First-principles data

LDA run on tantalum diarsenide (C2/m, no. 12), +2.25% [010]/[001] shear strain finished: strain-induced change in total energy = 3.164 meV per atom, shear stress component = 2.567 GPa
MACE-MPA-0 (machine-learned potential) run on Mn₅Co (P6̄2m, no. 189), +1.5% [0001]/[112̄0] shear strain finished: strain-induced change in total energy = 0.416 meV per atom, shear stress component = 0.836 GPa